Calculations on the etch step CH3Cl(g) → CH3 (on 1 O) + Cl (on 1 Mg) (CH3Cl breaking its C-Cl bond) on bare MgO(100) (1.41 nm² cell) with r²SCAN+rVV10 (remark: charges from the smooth valence density) yield a Bader charge of the reacting Mg atom at the transition state of 1.68 e, a Bader charge of the reacting O atom at the transition state of -1.66 e, a Bader charge of the reacting C atom at the transition state of 0.00 e and a Bader charge of the reacting Cl atom at the transition state of -0.71 e.